First-principles data

formula	symmetry	case	theory	remark	surface energy per unit area [J/m^2]
monoclinic AuPd8Zn2	C2/m	(001) surface plane, d_slab = 17.8 Å	DFT (r2SCAN)	-	1.7
KIrF6	R-3m	(11-20) surface, 15.2 Å film	DFT (PBEsol)	-	0.1
tetragonal FeGeHf	I4/mmm	(001) surface plane, d_slab = 6.6 Å	DFT (r2SCAN)	-	1.7
TiRuSi	Pnma	(100) surface, 9.0 Å film	HISS	doubtful: it includes the strain energy of another functional's geometry	3.2
trigonal C4MoTa2W	P3m1	(11-20) surface plane, d_slab = 7.4 Å	DFT (r2SCAN)	-	3.2
orthorhombic Ir5Pt	Cmmm	(100) surface plane, d_slab = 3.8 Å	vdW-DF-cx	doubtful: it includes the strain energy of another functional's geometry	3.5
half-Heusler AsIrTi	F-43m	(110) surface plane, d_slab = 10.4 Å	r²SCAN+SOC	-	1.9
orthorhombic CdS2Zn	Pmc21	(010) surface plane, d_slab = 6.9 Å	BEEF-vdW	doubtful: it includes the strain energy of another functional's geometry	0.4
orthorhombic O3VZn	Pnma	(001) surface plane, d_slab = 7.5 Å	hybrid DFT (HSE06)	doubtful: it includes the strain energy of another functional's geometry	1.1
tetragonal AuNbZr2	P4/mmm	(110) surface plane, d_slab = 4.8 Å	r²SCAN+SOC	-	1.7
Sc3RhIn3Sn2	P-62m	(10-10) surface, 12.7 Å film	r²SCAN+SOC	doubtful: it includes the strain energy of another functional's geometry	0.8
tetragonal In3PdSc4	P4/mmm	(110) surface plane, d_slab = 9.3 Å	HSEsol	doubtful: it includes the strain energy of another functional's geometry	1.2
InAu3Sn	Pmmn	(001) surface, 9.8 Å film	GAM	doubtful: it includes the strain energy of another functional's geometry	0.3
BiTaO4	Cm	(010) surface, 7.9 Å film	hybrid DFT (HSE06)	-	0.5
monoclinic AlGa2InSe6	C2/c	(001) surface plane, d_slab = 13.0 Å	DFT (PBEsol)	-	0.3
rhombohedral Rh3Sn4	R-3m	(10-11) surface plane, d_slab = 7.0 Å	SevenNet-l3i5 (machine-learned potential)	-	0.6